Calculated properties

zinc-blende GaAs (F-43m), vacancy of Ga, charge -1, spin 1, about C3v symmetry, nucleus: As with 3 Ga at 2.43 Å, 3.63 Å from the atom with the most spin
functional: DD-PBE0 on HSE06 geometries
remark: probably depends on the cell's size; rough, as it's sensitive to the k-mesh; the isotropic part lacks core polarization
isotropic part of the ⁷⁵As hyperfine interaction: -5.92 MHz
⁷⁵As anisotropic hyperfine constant b (A∥ = a + 2b): -1.74 MHz